Computed values

SmCoSi3 (I4mm)
functional: r²SCAN
colour CIELAB (L*): 79
colour CIELAB (a*): 0.00
colour CIELAB (b*): 1
colour CIELAB (C*): 1

trigonal KNaRhCl6 (P312)
functional: r2SCAN+rVV10
volume: 27 Å³ per atom